Calculated properties

Crystal	System	Method	Remark	Formation energy (charge +1) [eV]
F on O's site in amorphous In-Ga oxide (In:Ga = 1:5)	at an O site originally bonded to Ga at 1.84 Å, Ga at 1.87 Å, In at 2.09 Å, Fermi level at the conduction band minimum, against ½F2 and ½O2	DFT-r2SCAN	a learned potential made the glass; not checked against measurements; one site in one model; includes a lasting rearrangement of the glass	-1.06